Simulation summary

compound; space group; system; theory; remark; result
clean Pt(111); -; ordered monolayer of the carboxylic acid C7H5F9O2 (R-COOH → RCOO* + ½ H2, R = 1H,1H,2H,2H-perfluorohexyl), 2.5 molecules per nm², 1 per cell; r2SCAN+rVV10 on rev-vdW-DF2 geometries; not checked against measurements; "reaction energy per molecule (from the uncoated surface and the gas, negative if favourable) -0.96 eV; work function of the uncoated surface 5.83 eV"
amorphous In-Ga-Zn oxide (In:Ga:Zn = 5:1:3); -; "O atom (bonded to 2 In, 1 Ga and 1 Zn; 2.57 Å from the defect) at an O vacancy with one H 3.8 Å away (charge -1; as H on metal; the missing O was bonded to 1 Ga and 2 Zn; the metals nearest to the vacant site are In at 1.6 Å, In at 1.8 Å, Zn at 1.9 Å, Zn at 3.5 Å and In at 3.6 Å)"; LAK on r2SCAN geometries; "such values missed their lab check; a learned potential made the glass; it may ionize in a larger cell; metals trap two of the electrons, and in HSE06 such forms are almost never as stable as charge +1"; quadrupole coupling C_Q of ¹⁷O 2.22 MHz
unmodified α-Al2O3(0001) surface; -; etch step Cl2(g) → Cl (on 1 Al) + Cl (on 1 O), with the surface's O-Al formed (Cl2 breaking its Cl-Cl bond), 1.37 nm² cell; HSE06-D3(BJ)//r2SCAN+rVV10; not checked against measurements; "activation barrier (from the adsorbed state) 0.40 eV; transition-state energy (relative to the separated reactants) -0.16 eV; reverse barrier 0.81 eV"
amorphous oxide of Ga and Zn in the atomic ratio 1:2; -; "Ga atom (neighbours O at 1.89, 1.96, 1.98 and 2.08 Å; H at 1.63 Å; nearest metal Ga at 2.96 Å; 1.63 Å from the defect) at an O vacancy with one H 3.9 Å away (charge -1; as H on metal; the missing O was bonded to 1 Ga and 3 Zn; the metals nearest to the vacant site are Zn at 1.5 Å, Zn at 1.6 Å, Zn at 1.8 Å, Zn at 2.0 Å and Zn at 3.3 Å)"; r²SCAN; "such values missed their lab check; a learned potential made the glass; metals trap two of the electrons, and in HSE06 such forms are almost never as stable as charge +1"; "quadrupole coupling C_Q of ⁷¹Ga -25.6 MHz; field-gradient asymmetry η 0.62"
InAs (indium arsenide); F-43m; under a constant hydrostatic pressure of 8 GPa, in tension along [100], other stresses relaxed, stress and strain counted from the hydrostatic state; r²SCAN; "not checked against measurements; an upper bound; only a few wavevectors were tested"; "true stress at the first instability (an elastic one) 12.4 GPa; engineering tensile strain at the first instability 17.5 %"
bare (100)-oriented TiN surface; -; one impact of a neutral 25 eV H atom, incident along the normal, on a line that passes 1.08 Å from N at the top and 1.12 Å from Ti 0.2 Å below the top, slab at 0 K, at the moment of the greatest force on the projectile; r2SCAN+rVV10 on r2SCAN geometries; "not checked against measurements; one trajectory, not a mean; leaves out the loss to the electrons, which may be larger"; potential energy (relative to the slab at rest and the projectile far away) 19.42 eV
alpha-quartz silica; P3221; zirconium-on-silicon substitution next to a zirconium-on-silicon substitution (ZrSi–ZrSi), charge +1, spin 1/2, about C1 symmetry, nucleus: Zr with 4 O at 1.91 to 2.10 Å, part of the defect, 2.1 Å from the atom with the most spin; HSE06; "the isotropic part is numerically unsure by about 3 MHz; the isotropic part lacks core polarization"; "principal ⁹¹Zr hyperfine value (smallest in size) 7.18 MHz; principal ⁹¹Zr hyperfine value (middle in size) 20.6 MHz; principal ⁹¹Zr hyperfine value (largest in size) 20.9 MHz"
RhCl2* → RhCl* + Cl* on Rh(100); -; -; harmonic transition-state theory on rev-vdW-DF2; this method missed its lab check on barriers; "log10 of the forward rate constant in s⁻¹ (200 °C) 11.0; log10 of the forward rate constant in s⁻¹ (300 °C) 11.3; log10 of the forward rate constant in s⁻¹ (400 °C) 11.6; log10 of the backward rate constant in s⁻¹ (300 °C, per site at unit coverages) 8.8"
Pt2Al3; P-3m1; freestanding [2-1-10]-oriented nanowire, 0.49 nm in diameter,, 5 atoms per repeat, as Al3Pt2, 300 K, current along the wire; PBEsol on rescaled r2SCAN geometries; "not checked against measurements; partly reconstructed from the ideal cut"; "ballistic conductance (Fermi level shifted by -0.2 eV) 2.93 G₀; ballistic conductance (Fermi level shifted by -0.1 eV) 2.99 G₀; ballistic conductance (Fermi level shifted by +0.1 eV) 3.00 G₀; ballistic conductance (Fermi level shifted by +0.2 eV) 2.96 G₀"
H3PO4 attack on a SiF3-NHSi(CH3)3 cluster representing SiCN with Si–N bond rupture in aqueous medium; -; 3 further explicit waters, etchant at 1 mol/L, associative path; r2SCAN-D4/SMD//B3LYP-D4; "this method missed its lab check; no saddle was found, so a constrained structure stands in for it"; Gibbs energy of the fifth transition state relative to the separated reactants (Si-N breaks, 25 °C) 22.5 kJ/mol
Al adatom on a free-standing 1H-MoS2 monolayer with two neighbouring V_S2 column vacancies, top and bottom S missing in each; -; -; r2SCAN+rVV10; "this method missed its lab check; at its deepest site the atom has taken the place of one Mo, which it pushed off"; "binding energy (at its deepest site, against the free atom, positive if bound) 3.31 eV; energy relative to bulk Al (at its deepest site) 0.42 eV; energy relative to an adatom on the pristine sheet (at its deepest site) -1.74 eV"
amorphous multicomponent oxide with In, Ga and Zn cations in a mole ratio of 2:3:1; -; "In atom (neighbours O at 2.08, 2.17, 2.19, 2.27 and 2.47 Å; nearest metal Ga at 2.97 Å; 1.94 Å from the defect) at an O vacancy with one H 2.3 Å away (charge 0; as H on metal; the missing O was bonded to 2 In and 1 Ga; the metals nearest to the vacant site are Ga at 1.6 Å, In at 1.9 Å, In at 3.3 Å, In at 3.4 Å and Ga at 3.6 Å)"; LAK on r2SCAN geometries; "a learned potential made the glass; this form is never the stable one in HSE06"; "net s spin on the atom (in its PAW sphere) 0.065 electrons; net p spin on the atom (in its PAW sphere) 0.064 electrons; net d spin on the atom (in its PAW sphere) 0.013 electrons"
clean Ta(110); -; ordered monolayer of the thiol C11H25NS (R-SH → RS* + ½ H2, R = 11-aminoundecyl), 5.21 molecules per nm², 2 per cell; r2SCAN+rVV10 on rev-vdW-DF2 geometries; "this kind of calculation missed its lab check; such changes were mostly too negative"; change in work function on coating -2.32 eV
α-gallium(III) oxide; R-3c; platinum at an interstitial site (Pt_i); DD-RSH-CAM; "a lower state may be missing; a charge may not be stable; the guest may have taken a host atom's site; this method missed its lab check on levels"; "zero phonon line (hole capture at charge +3) 3.41 eV; relaxation energy (hole capture at charge +3) 1.96 eV; emission peak if radiative (hole capture at charge +3) 1.45 eV; emission width at 300 K (hole capture at charge +3) 0.89 eV"
(110)-oriented GaSb with a clean surface; -; "etch step (*Br)(*SbH)GaBr2 → the surface without it + GaBr3(g) (GaBr3 leaving; once the site has reacted with 3 HBr), 1.58 nm² cell"; RPBE//r2SCAN+rVV10; "not checked against measurements; no saddle was found"; activation barrier 0.34 eV
(0001) face of ruthenium with 25% of its hcp hollows filled by oxygen in a 2×2 superstructure; -; "C atom (bonded to H and 2 C; one of 4 alike) of intact adsorbed NiCp2, coverage 0.99 per nm²"; r2SCAN on r2SCAN+rVV10 geometries; partly dissociated, with a bond stretched by over 18%; "Bader charge of C (ground state) 0.02 e; Bader charge of C (with the core hole, counting its charge) -1.23 e; adsorbate's gain of Bader electrons with the core hole (which overstates the charge transfer) 0.75; range of the initial-state C 1s shifts over the like atoms (highest less lowest) 0.35 eV"
am-Ta2O5 with a surface OH concentration of 4.7 per nm²; -; "surface O atom (bonded to Ta, and to Ta of the adsorbate; 2.1 Å below the adsorbate-free surface's top heavy atom) beside the adsorbed product of the step O-H* + O-Ta(NtBu)(NEt2)2* → (O)2Ta(NtBu)(NEt2)* + HNEt2 (earlier: Ta(NtBu)(NEt2)3 binds at O-H and loses NEt2 as HNEt2), coverage 0.79 per nm²"; HSE06 ΔSCF on r2SCAN+rVV10 geometries; "its lab check passed, but had no case like this; one small patch, and a learned potential made the glass; the surface is metastable, as it has a lower form; the product may have lower forms"; "core-level O 1s binding energy (from the vacuum level of the adsorbate-free surface, calibrated to one measured line) 534.44 eV; core-level O 1s binding-energy shift (relative to the substrate's own line) -0.87 eV"
the reaction SiH3CH3* → SiH2CH3* + H* on Mo/Si-terminated tetragonal MoSi2(110); -; -; r2SCAN+rVV10//rev-vdW-DF2; not checked against measurements; reaction energy (each species adsorbed separately) 0.13 eV
gaseous GaF2Br; -; name: bromodifluorogallium; binary-encounter-Bethe (BEB) theory on G0W0 levels//ωB97X-D3(BJ); not checked against measurements; "total electron-impact ionization cross section at 12 eV 0.00293 Å²; total electron-impact ionization cross section at 15 eV 0.683 Å²; total electron-impact ionization cross section at 20 eV 2.46 Å²; total electron-impact ionization cross section at 30 eV 5.06 Å²; total electron-impact ionization cross section at 50 eV 7.52 Å²; total electron-impact ionization cross section at 70 eV 8.34 Å²"
decomposition Mo((CH3)3CN)2(N(CH3)2)2(a) → Mo((CH3)3CN)2(N(CH3)2)(a) + N(CH3)2(a) on pre-covered Mo(110), 4.6 CO nm⁻²; -; 1.75 nm² cell; harmonic transition-state theory on r2SCAN+rVV10//rev-vdW-DF2; "the same calculation in rev-vdW-DF2 missed its lab check on clean surfaces' barriers; any barrier to entering the layer is left out; may be too fast, as any rise to the separated fragments isn't counted"; log10 of the reaction probability per collision from the gas (300 °C, if the layer doesn't block it) 0.0
diffusion of the Ni vacancy along the coincidence interface of Pnma NiSi(010) with two sheets of graphene; -; matched at 4:21 surface cells, rotated by 12.6°, graphene strained by 2.4% and 1%; RPBE+D4; "the same calculation in r2SCAN missed its lab check; an idealized interface; may depend on the cell's width"; segregation energy from the same defect in bulk NiSi (negative if bound) -1.57 eV
zinc-blende InP; F-43m; Si on In's site next to a vacancy of P, in its lowest form at each charge; r²SCAN; -; "lowest principal value of the elastic dipole (positive if it expands the crystal) (charge +1, Fermi level at the valence band top) -16.8 eV; middle principal value of the elastic dipole (positive if it expands the crystal) (charge +1, Fermi level at the valence band top) -10.7 eV; highest principal value of the elastic dipole (positive if it expands the crystal) (charge +1, Fermi level at the valence band top) -1.2 eV"
(010) YF3 with one additional YF3 unit; -; reaction Y(hfac)* + 2 F* → YF2(hfac)(g) at the added Y atom (originally bonded to 6 F), 1.66 nm² cell; ωB97M-V//r2SCAN+rVV10; not checked against measurements; desorption energy of the etch product 3.20 eV
layered hexagonal (held flat) AlN with Mg on 12.5% of the cation sites and Zr on 12.5% of the cation sites, with the dopants filling whole columns along c; -; stress-free, Al36Mg6Zr6N48 cell; LDA; not checked against measurements; "lattice constant a 3.353 Å; lattice constant c 4.266 Å"
the aqueous oxidation of the Si-H bond of Si(CH3)3-H (a cluster model of hydrogen-rich SiC or SiCO) by peracetic acid; -; 3 further explicit waters, etchant at 1 mol/L, one-step oxidation; ωB97M-V/SMD//B3LYP-D4; "this method missed its lab check; the change with temperature is unreliable; B3LYP-D4 and ωB97M-V disagree, so the saddle may be misplaced; probably too high, as this functional overestimates saddles with a long O-O bond"; "Gibbs energy barrier at 80 °C (largest rise from the reactants or any minimum reached first) 136.6 kJ/mol; log10 of the Eyring rate per bond in s⁻¹ (80 °C, 1 mol/L of etchant) -7.3"
Si2CN4; Aea2; Al on C's site; DD-RSH-CAM; "the carriers may be the host's own; a charge may not be stable; this method missed its lab check"; "transition level above valence band (-1/-3) 5.58 eV; transition level below conduction band (-1/-3) 1.88 eV"
bare RuAl(110); -; ordered monolayer of the phosphonic acid C18H39O3P (R-PO(OH)2 → RPO3H* + ½ H2, R = octadecyl), 3.19 molecules per nm², 2 per cell; rev-vdW-DF2; r2SCAN+rVV10's magnetism here may be an artefact; "number of gauche bonds in the tails 0 per cell; mean number of bonds to the surface 3 per molecule; mean bond length from the molecule's O to the surface's Al 1.95 Å; mean bond length from the molecule's O to the surface's Ru 2.43 Å"
bare Pd(111); -; ordered monolayer of the thiol C6H6S (R-SH → RS* + ½ H2, R = phenyl), 5.09 molecules per nm², 2 per cell; optB88-vdW on rev-vdW-DF2 geometries; "this kind of calculation missed its lab check; r2SCAN+rVV10's magnetism here may be an artefact; such changes were mostly too negative; noisy by about 0.05 eV"; change in work function on coating -2.20 eV
IrSi (iridium monosilicide); Pnma; ruthenium diffusing interstitially, axes b < a < c; r²SCAN; -; "Bader charge of Ru (at the transition state) -0.54 e; magnetic moment of Ru (at the transition state) 0 μB; relaxation volume (at the transition state) 17.0 Å³; shortest Ru-Si distance (at the transition state) 2.25 Å; shortest Ru-Ir distance (at the transition state) 2.55 Å"
ZrO2/SiO2 on a (001)-oriented silicon substrate; -; "O atom (bonded to 2 Si at 1.61 to 1.65 Å with an angle of 148°; 2.2 Å from the defect's centre; 1.1 Å into the amorphous SiO2 from the Si/SiO2 interface at the channel's upper face) at an O vacancy (charge 0; 0.1 Å into the amorphous SiO2 from the Si/SiO2 interface at the channel's upper face) in a stack"; r2SCAN ΔSCF on HSE06 geometries; "atoms' shifts narrowly missed their lab check; one small model of the interface"; core-level O 1s binding-energy shift (relative to the same atom without the defect) -0.08 eV
Sb substituting for Si at the metastable form of the coincidence interface of tetragonal MoSi2(110) with O-terminated α-quartz SiO2(0001); -; substituting for Si 0.5 Å from the interface plane, one solute atom per 1.59 nm², matched at 9:7 surface cells, rotated by 19°, SiO2 strained by 4.4% and 4%; r²SCAN; "not checked against measurements; an idealized interface, with no sites tried inside the SiO2; the partner has distorted; the clean interface may be only metastable; the host has moments that may be an artifact; the solute relaxes over 1 Å off that site"; segregation energy from a substitutional site in bulk MoSi2 (negative if bound) -1.43 eV
TaN (tantalum nitride); P-62m; silver diffusing interstitially; PBEsol on r2SCAN geometries; "not checked against measurements; may not be converged with the cell's size"; solution energy at the highest saddle (against bulk Ag) 12.79 eV